LDA gives BaSrTiSnO6 (Pmmm, No. 47) (remark: doubtful: it includes the strain energy of another functional's geometry) an energy of mixing from Ba2TiSnO6 and Sr2TiSnO6 in the P4/mmm structure of 2.764 meV/atom.